We ran binary-encounter-Bethe (BEB) theory on G0W0 levels//ωB97X-D3(BJ) on gaseous As(OMe)2 (name: dimethoxoarsenic) (remark: not checked against measurements) and found that its total electron-impact ionization cross section at 10 eV is 0.250 Å², its total electron-impact ionization cross section at 12 eV is 0.711 Å², its total electron-impact ionization cross section at 15 eV is 1.98 Å², its total electron-impact ionization cross section at 20 eV is 4.73 Å², its total electron-impact ionization cross section at 30 eV is 8.90 Å² and its total electron-impact ionization cross section at 50 eV is 12.5 Å².
We ran LAK on r2SCAN geometries on an O atom (bonded to 2 In and 2 Ga; 3.35 Å from the defect) at an O vacancy (charge +2; the missing O was bonded to 2 Ga and 1 Zn; nearest metals Ga at 1.9 Å, Zn at 2.1 Å, Ga at 2.6 Å, Ga at 3.2 Å and Zn at 3.3 Å) in amorphous InGaZnO_x (In/Ga/Zn molar ratio 1/3/2) (remark: such values missed their lab check; a learned potential made the glass) and found that its ¹⁷O QCC (C_Q) is 3.19 MHz.
When the ligand transfer F* + Htfac → tfac* + HF (tfac = trifluoroacetylacetonate), which hands tfac to a top Zn atom (originally bonded to 4 F and 1 O) on fluorinated wurtzite ZnO(10-10) with 11.9 F/nm² (1.34 nm² supercell) is calculated with rev-vdW-DF2//r2SCAN+rVV10 (remark: r2SCAN+rVV10 missed its lab check on barriers; a higher saddle may lie on the way; the barrier may be largely the molecule's release from another site; the surface is metastable, as it has a lower form), the barrier height measured from the adsorbed state is 0.46 eV, the relative energy of the transition state, with the separated reactants as zero is -0.23 eV, the reverse barrier height referenced to the adsorbed products is 0.23 eV and the E$_a$,overall (largest rise from any state to a later one, incl. desorption) is 0.55 eV.
We ran HSE06 ΔSCF on r2SCAN+rVV10 geometries on an Al atom (bonded to 3 H and N, and to O of the surface) of intact adsorbed AlH3(NEtMe2) on hydroxylated α-Al$_2$O$_3$ (0001) facet with bridge-bonded OH at a surface concentration of 15.3/nm² (coverage 0.73 × 10¹⁴ cm⁻²) (remark: its lab check passed, but had no case like this; its calibration, in a metal, may not carry over) and found that its Al 2p3/2 core-level binding energy (CLBE, from the surface's pre-adsorption vacuum level, aligned to one measured peak) is 77.31 eV.
When an O atom (bonded to 4 In at 2.12 to 2.25 Å) in amorphous indium zinc oxide with an atomic In:Zn ratio of 2:1 (defect-free quenched configuration #8) is calculated with HSE06 on r2SCAN geometries (remark: such values missed their lab check; a learned potential made the glass), the ¹⁷O QCC (C_Q) is -2.93 MHz.
We ran PBEsol on HSE06 geometries on an osmium-on-silicon substitution (Os$_{Si}$) in 4H-SiC (P6$_3$mc, #186) (4H polytype, charge +1, spin 1/2, on the quasi-cubic site of Si, about Cs symmetry, nucleus: Si with 4 C at 1.87 to 1.90 Å, 3.14 Å from the atom with the most spin, mean of 2 alike) and found that its net spin within the atom's Voronoi cell is 0.017 electrons.
When the Σ9 (771)/(-5-57)[1-10] asymmetric tilt grain boundary in rock-salt MgO is calculated with DFT (r2SCAN) (remark: not checked against measurements), the work of separation, W$_{sep}$ is 2.72 J/m^2.
When a shorted capacitor of polar (Pca21) Hf0.5Zr0.5O2 (001) between RuAl(110) electrodes (8 cation planes thick, ordered alloy, CsCl-type RuAl strained to fit the film, abrupt single-domain model, polarization counted from cubic fluorite, with 1/2 H added for each outermost cation at its top interface, at the top electrode) is calculated with PBEsol on r2SCAN+rVV10 geometries (remark: the same calculation in r2SCAN+rVV10 missed its lab check; includes any change in the interface's bonding), the n-type Schottky barrier for P away from the electrode relative to P toward it is -0.37 eV.
We ran RPBE on rescaled rev-vdW-DF2 geometries on Cl migration toward the Al/Ru-terminated (110) face of RuAl from just beneath it (1.3 Cl atoms/nm² coverage, out of the favoured site 2.15 to 4.3 Å below the surface into the favoured surface site) (remark: not checked against measurements; metastable, as a structure with a displaced host atom lies lower; the saddle leads to a state with a displaced host atom; not the effective barrier, as the route passes a lower minimum that would trap the atom) and found that its E$_{TS}$ − E$_{IS}$ without zero-point energy is 0.49 eV.
When an In atom (bonded to 6 O; to 5 O without the defect; 3.62 Å from the defect) at an O vacancy (charge +2; the missing O was bonded to 3 In and 1 Ga; nearest metals In at 2.4 Å, In at 2.4 Å, Ga at 2.5 Å, In at 2.6 Å and Ga at 3.1 Å) in amorphous indium gallium oxide with an atomic In:Ga ratio of 1:1 is calculated with LAK on r2SCAN geometries (remark: such values missed their lab check, which had only other elements; a learned potential made the glass; includes a lasting rearrangement of the glass), the QCC C_Q for In-115 is 281 MHz.
We ran r2SCAN+rVV10 on a surface O atom (bonded to H and Zr, and to P of the adsorbate; 0.5 Å above the adsorbate-free surface's top heavy atom) beside reacted PCl3 (split into ClP (on O) and 2 × Cl (on Zr)) on hydroxylated monoclinic ZrO$_2$(-111) surface (4.5 bridging OH/nm²) (coverage 0.75 × 10¹⁴ cm⁻²) (remark: other products may be lower) and found that its d(O–H) is 0.96 Å, its d(O–Zr) is 2.35 Å and its oxygen–phosphorus bond distance to the adsorbate is 1.74 Å.
When substitutional Ge on the Ti site in amorphous Ti$_{38}$B$_{25}$N$_{37}$ (averaged over the different sites) is calculated with RPBE on r2SCAN geometries (remark: not checked against measurements; a learned potential made the glass), the energy of substitution with Ge and Ti chemical potentials taken from the bulk elements is 3.79 eV.
When gaseous Mn(iPr-amd)2⁻ (septet, anion of: bis(N,N'-diisopropylacetamidinato)manganese) is calculated with ωB97X-D3(BJ) (remark: the ion is at best metastable), the zero point energy (ZPE) is 13.309 eV.
When Si-terminated hexagonal MoSi$_2$(10-11) with one Mo atom 1.2 Å below the surface replaced by Rh is calculated with rev-vdW-DF2 (remark: this method missed its lab check on pure metals), the reaction energy ΔE for host + Rh(s) → Rh-substituted host + Mo(s) is -0.36 eV and the E$_{seg}$ (vs. equivalent site 4.6 Å deep, negative when this site is preferred) is -0.72 eV.
When the reaction Si-H + H2 → Si-H + H2 of one molecule with one Si-H bond in non-crystalline SiCN hydrogenated to 21 at.% H (cell formula Si$_{46}$N$_{32}$C$_{26}$H$_{28}$) (at a single Si–H bond (length 1.46 Å) picked for a low-lying product, the Si attacked having 1 H, 2 N and 1 C bonded and the H leaving having 1 Si) is calculated with r2SCAN+rVV10 (remark: this method missed its lab check on reaction energies; the glass is a bond-switching model; this glass's gap and easiest reactions may be those of defects; an exchange, so it measures only a rearrangement of the glass), the Gibbs free energy of reaction at 25 °C with the byproduct released to the gas phase and each gas at 1 bar is 0.00 eV, the Gibbs free energy of reaction at 400 °C with the byproduct released to the gas phase and each gas at 1 bar is 0.00 eV and the Gibbs free energy of reaction at 900 °C with the byproduct released to the gas phase and each gas at 1 bar is 0.00 eV.
When a lutetium–lutetium defect pair (Lu$_{Hf}$–Lu$_{Hf}$) in monoclinic HfO$_2$ (total spin moment of 1 μB in the -1 charge state and 0 μB in the -2 charge state, with a metastable structure in the -1 charge state) is calculated with hybrid DFT (HSE06) (remark: one charge is never the lowest (negative U); the pair isn't bound at some charges; such values missed their lab check), the energy of the effective phonon mode at charge -1, 1D configuration coordinate for the -1/-2 transition is 23 meV, the reorganization energy in charge state -2, from the optimized geometry of charge state -1 is 1.26 eV, the S (q = -2, from the q = -1 geometry) is 39, the energy of the effective phonon mode at charge -2, 1D configuration coordinate for the -1/-2 transition is 27 meV and the free-to-bound emission linewidth at 0 K (electron capture in charge state -1) is 0.53 eV.